Within LDA, LaTiO3 [R-3c] (at 2 GPa) is found to have an electronic DOS in a window of about ±0.2 eV centered on the Fermi energy of 0.414 states/eV per atom.

Within PBE+D3, ordered Sn0.25Ge0.5Si0.25O2 [Immm, No. 71] ([001] axis strained uniaxially by +1.5%) is found to have a directional harmonic mean hole mass ⟨1/mh*⟩⁻¹ of 1.406 m_e.

Within PBEsol, Sr2HfSnO6 [P4/mmm] (at 2 GPa) is found to have a unit-cell parameter a of 4.080 Å, a unit-cell parameter c of 8.099 Å, a crystallographic density Dx of 7.000 g/cc, a mean NN distance of 2.193 Å, a min. Hf–1NN distance of 2.040 Å and a maximum distance from Hf to its first-shell neighbors of 2.044 Å.

Within PBEsol, O6 Sn1 Sr2 Ti1 [I4/m, No. 87] (-4.5% biaxial (100) strain at constant perpendicular cell length) is found to have a mean NN distance of 2.019 Å, a min. Sn–1NN distance of 1.965 Å and a maximum distance from Sn to its first-shell neighbors of 2.013 Å.

Within PBE, Ga1 Mn1 Pt2 [Fm-3m, No. 225] is found to have a magnetic moment per atom of 1.04 μB per atom.

Within PBEsol+D3(BJ), Al2 Ga1 P2 Sb1 [P3m1, No. 156] is found to have an E_form of -0.23 eV per atom.

Nb1 O8 Ti2 W1 [Imm2, No. 44] was studied in PET-MAD-S 1.6 (machine-learned potential), where its volume equals 11.0 Å³ per atom.

L12 Pt3Zn [Pm-3m, No. 221] was studied in PET-MAD-S 1.6 (machine-learned potential), where its Voigt–Reuss–Hill shear modulus equals 68.21 GPa, its Young's modulus (Voigt–Reuss–Hill average) equals 184.7 GPa, its C11 equals 264.5 GPa, its C12 equals 183.5 GPa, its C44 equals 96.71 GPa and its VRH Poisson's ratio equals 0.354.